Formula	Symmetry	Case	Method	Remark	Mean electron mass [m_e]
In2AlPAs2	Cm	at 4 GPa	MS2	-	0.09
Hf₂S₃Se	P3m1	pressure: 2 GPa	LDA	doubtful: the gap is so narrow that the bands may be inverted	0.47
Sn2ZnO3	C2/m	-	r²SCAN	doubtful	0.54
Ba₄PbSn₅O₁₅	P4/mmm	under biaxial strain of -2% in the (001) plane	GGA-PBE	-	0.18